Q: What does PBEsol+D3(BJ) give for ordered Zn0.5Cd0.5N2F2 (C2/m, No. 12)?
A: The effective mass of electrons is 0.86 mₑ.

Q: What does DFT (r2SCAN) give for BeCdZn2S4 (Amm2, No. 38)?
A: The effective mass of electrons is 0.22 mₑ.